DFT results

Q: What does r2SCAN molecular dynamics give for one impact of a neutral 50 eV Ar atom on β-Si3N4(0001) with 6.0 OH and 6.0 NH per nm² (incident along the normal, on a line that passes 1.51 Å from H 1.1 Å above the top and 0.44 Å from H 0.5 Å above the top, slab at 0 K) (remark: one trajectory, not a mean)?
A: The energy of the most energetic N recoil in the target is 16.86 eV, the energy of the most energetic H recoil in the target is 4.56 eV and the energy of the most energetic O recoil in the target is 1.17 eV.